DFT results

At the DFT-PBEsol level, the (001) surface of HfOS (P213) (5.7 Å film) (remark: doubtful) shows a shortest interatomic distance d_min of 1.913 Å.
According to DFT-PBEsol, Au3CuSn4 (C2/m) has a shortest interatomic distance d_min of 2.594 Å.
According to DFT (r2SCAN), TaNbAsP (Pc) has a shortest interatomic distance d_min of 2.546 Å.
At the DFT-PBEsol level, Fe1 La2 O2 S2 (C2/m) shows a shortest interatomic distance d_min of 1.915 Å.
At the DFT-PBEsol level, Br1 Cd1 S2 Sb1 (C2/m) shows a shortest interatomic distance d_min of 2.507 Å.
According to DFT (r2SCAN), SnSi2N4 (P21/m) has a shortest interatomic distance d_min of 1.714 Å.
At the DFT-PBE level, C1 Ge1 Si1 (C2/m) shows a shortest interatomic distance d_min of 1.533 Å.
According to DFT-PBE, VReSi4 (C2/m) has a shortest interatomic distance d_min of 2.534 Å.
At the DFT-PBEsol level, monoclinic cobalt monogermanide (C2/m) shows a shortest interatomic distance d_min of 2.353 Å.
According to DFT-PBE, ordered GaAs0.8Sb0.2 (Cm) has a shortest interatomic distance d_min of 2.493 Å.
According to DFT-PBEsol, Ni1 Pt2 Te3 (C2/m) (remark: doubtful) has a shortest interatomic distance d_min of 2.490 Å.
According to DFT-PBEsol, Ni1 Ru1 Si4 (C2/m) has a shortest interatomic distance d_min of 2.274 Å.
According to DFT-PBE, Ga2 Ge1 O7 Si1 (Cm) has a shortest interatomic distance d_min of 1.610 Å.
According to DFT (r2SCAN), the (11-20) surface plane of Ga1 H1 Si1 Sr1 (P3m1) (slab thickness = 8.4 Å) (remark: doubtful) has a shortest interatomic distance d_min of 1.623 Å.
At the DFT-PBE level, Pb6 S5 Se1 (C2/m) shows a shortest interatomic distance d_min of 2.966 Å.
According to DFT-PBEsol, wolframite-type manganese tungstate has a shortest interatomic distance d_min of 1.819 Å.